Simulation summary

C14H12F3NO4 (P-1) by r²SCAN+rVV10 → electrons per atom (filled shells, C 2p) 2.6, band centre from the valence band top (filled shells, C 2p) -5.55 eV, electrons per atom (filled shells, H 1s) 0.7, band centre from the valence band top (filled shells, H 1s) -5.56 eV, electrons per atom (filled shells, O 2p) 4.3, band centre from the valence band top (filled shells, O 2p) -4.90 eV
Sr2Au4In2Ga (I4/mmm) by DFT (r2SCAN) → electrons per atom (filled shells, Ga 4s) 1.2, band centre from the Fermi level (filled shells, Ga 4s) -7.09 eV, electrons per atom (filled shells, Ga 4p) 2.7, band centre from the Fermi level (filled shells, Ga 4p) -3.38 eV
Ba10N5Cl4F (R-3m) by r²SCAN+rVV10 → electrons per atom (filled shells, F 2p) 5.7, band centre from the valence band top (filled shells, F 2p) -5.79 eV
SrYCu10 (Pmmm, no. 47) by DFT (r2SCAN) → electrons per atom (filled shells, Y 4d) 2.2, band centre from the Fermi level (filled shells, Y 4d) -2.82 eV, electrons per atom (filled shells, Cu 3d) 9.8, band centre from the Fermi level (filled shells, Cu 3d) -3.15 eV
Al2SnOBr6 (P21/c) by r²SCAN+rVV10 → electrons per atom (filled shells, O 2p) 5.2, band centre from the valence band top (filled shells, O 2p) -4.46 eV, electrons per atom (filled shells, Br 4p) 5.3, band centre from the valence band top (filled shells, Br 4p) -1.63 eV
CaIn2F8 (C2/m, no. 12) by DFT (r2SCAN) → electrons per atom (filled shells, In 5s) 0.4, band centre from the valence band top (filled shells, In 5s) -4.41 eV, electrons per atom (filled shells, In 5p) 0.5, band centre from the valence band top (filled shells, In 5p) -2.85 eV, electrons per atom (filled shells, F 2p) 5.7, band centre from the valence band top (filled shells, F 2p) -1.63 eV
Ba3TaP4 (Pnma, no. 62) by r²SCAN+rVV10 → electrons per atom (filled shells, Ba 5p) 6.0, band centre from the Fermi level (filled shells, Ba 5p) -13.63 eV, electrons per atom (filled shells, Ta 5d) 4.0, band centre from the Fermi level (filled shells, Ta 5d) -2.88 eV, electrons per atom (filled shells, P 3p) 4.3, band centre from the Fermi level (filled shells, P 3p) -2.51 eV
Rb3LaTe2O9 (P63/mmc) by DFT (r2SCAN) → electrons per atom (filled shells, Te 5s) 0.7, band centre from the valence band top (filled shells, Te 5s) -9.02 eV, electrons per atom (filled shells, Te 5p) 1.3, band centre from the valence band top (filled shells, Te 5p) -4.83 eV, electrons per atom (filled shells, O 2p) 5.0, band centre from the valence band top (filled shells, O 2p) -1.94 eV
Ca3PdGa3Sn2 (P-62m, no. 189) by DFT (r2SCAN) → electrons per atom (filled shells, Sn 5s) 1.5, band centre from the Fermi level (filled shells, Sn 5s) -7.23 eV, electrons per atom (filled shells, Sn 5p) 3.4, band centre from the Fermi level (filled shells, Sn 5p) -2.01 eV
(NO2)OsF6 (Cmmm, no. 65) by r²SCAN+rVV10 → electrons per atom (filled shells, Os 5d) 4.9, band centre from the valence band top (filled shells, Os 5d) -4.32 eV, electrons per atom (filled shells, N 2p) 2.2, band centre from the valence band top (filled shells, N 2p) -11.81 eV, electrons per atom (filled shells, O 2p) 3.5, band centre from the valence band top (filled shells, O 2p) -8.28 eV
CuAu-ordered CuAlS2 by DFT (r2SCAN) → electrons per atom (filled shells, Cu 3d) 9.8, band centre from the valence band top (filled shells, Cu 3d) -1.72 eV, electrons per atom (filled shells, Al 3p) 1.6, electrons per atom (filled shells, S 3p) 4.8, band centre from the valence band top (filled shells, S 3p) -4.39 eV
SnGe2I6 (C2/m, no. 12) by r²SCAN+rVV10 → electrons per atom (filled shells, I 5p) 5.2, band centre from the valence band top (filled shells, I 5p) -2.31 eV
Hf7ZrO16 (I-4m2, no. 119) by DFT (r2SCAN) → electrons per atom (filled shells, Hf 5d) 1.6, band centre from the valence band top (filled shells, Hf 5d) -3.22 eV, electrons per atom (filled shells, Zr 4d) 1.7, band centre from the valence band top (filled shells, Zr 4d) -3.17 eV, electrons per atom (filled shells, O 2p) 4.9, band centre from the valence band top (filled shells, O 2p) -2.20 eV
Ca2Pd3Ga4Al (P-4m2, no. 115) by DFT (r2SCAN) → electrons per atom (filled shells, Pd 4d) 9.3, band centre from the Fermi level (filled shells, Pd 4d) -3.48 eV, electrons per atom (filled shells, Ga 4s) 1.2, band centre from the Fermi level (filled shells, Ga 4s) -6.53 eV, electrons per atom (filled shells, Ga 4p) 2.4, band centre from the Fermi level (filled shells, Ga 4p) -2.86 eV
La2O(CN2)2 (C2/c, no. 15) by DFT (r2SCAN) → electrons per atom (filled shells, La 5d) 1.2, band centre from the valence band top (filled shells, La 5d) -2.98 eV, electrons per atom (filled shells, La 4f) 0.2, band centre from the valence band top (filled shells, La 4f) -1.80 eV, electrons per atom (filled shells, C 2p) 1.9, band centre from the valence band top (filled shells, C 2p) -4.74 eV
Cs2Pt(CN)4Cl2 (C2/c, no. 15) by DFT (r2SCAN) → electrons per atom (filled shells, Cs 5p) 6.0, band centre from the valence band top (filled shells, Cs 5p) -5.62 eV, electrons per atom (filled shells, Pt 5d) 8.1, band centre from the valence band top (filled shells, Pt 5d) -3.87 eV, electrons per atom (filled shells, C 2p) 2.6, band centre from the valence band top (filled shells, C 2p) -2.62 eV
antiperovskite Ho3AlC by DFT (r2SCAN) → electrons per atom (filled shells, Ho 5d) 1.9, band centre from the Fermi level (filled shells, Ho 5d) -1.78 eV, electrons per atom (filled shells, Al 3p) 2.6, band centre from the Fermi level (filled shells, Al 3p) -1.04 eV, electrons per atom (filled shells, C 2p) 3.3, band centre from the Fermi level (filled shells, C 2p) -1.90 eV
Mg3AgAu (Pm-3m, no. 221) by DFT (r2SCAN) → electrons per atom (filled shells, Ag 4d) 9.9, band centre from the Fermi level (filled shells, Ag 4d) -5.30 eV, electrons per atom (filled shells, Au 5d) 9.8, band centre from the Fermi level (filled shells, Au 5d) -5.20 eV
RbKTeF6 (P3, no. 143) by DFT (r2SCAN) → electrons per atom (filled shells, Rb 4p) 6.0, band centre from the valence band top (filled shells, Rb 4p) -8.71 eV, electrons per atom (filled shells, K 3p) 6.0, band centre from the valence band top (filled shells, K 3p) -10.73 eV, electrons per atom (filled shells, Te 5s) 1.6, band centre from the valence band top (filled shells, Te 5s) -7.95 eV
Sb2O3 (P2_1/c, no. 14) by DFT (r2SCAN) → electrons per atom (filled shells, Sb 5s) 1.5, band centre from the valence band top (filled shells, Sb 5s) -6.29 eV, electrons per atom (filled shells, Sb 5p) 1.6, band centre from the valence band top (filled shells, Sb 5p) -3.67 eV, electrons per atom (filled shells, O 2p) 5.0, band centre from the valence band top (filled shells, O 2p) -3.34 eV
Zr5Al (P4/mmm) by DFT (r2SCAN) → electrons per atom (filled shells, Zr 4d) 3.1, band centre from the Fermi level (filled shells, Zr 4d) -1.47 eV, electrons per atom (filled shells, Al 3p) 2.3, band centre from the Fermi level (filled shells, Al 3p) -2.62 eV
V7S8 (P-1, no. 2) by DFT (r2SCAN) → electrons per atom (filled shells, V 3d) 3.8, band centre from the Fermi level (filled shells, V 3d) -2.06 eV, electrons per atom (filled shells, S 3p) 4.8, band centre from the Fermi level (filled shells, S 3p) -4.49 eV
Hf3PdC (Cmcm, no. 63) by DFT (r2SCAN) → electrons per atom (filled shells, Hf 5d) 2.9, band centre from the Fermi level (filled shells, Hf 5d) -2.29 eV, electrons per atom (filled shells, Pd 4d) 9.1, band centre from the Fermi level (filled shells, Pd 4d) -3.87 eV, electrons per atom (filled shells, C 2p) 3.4, band centre from the Fermi level (filled shells, C 2p) -3.31 eV
chalcopyrite-ordered InGaAs2 by r²SCAN+rVV10 → electrons per atom (filled shells, As 4s) 1.5, band centre from the valence band top (filled shells, As 4s) -10.82 eV, electrons per atom (filled shells, As 4p) 3.7, band centre from the valence band top (filled shells, As 4p) -2.81 eV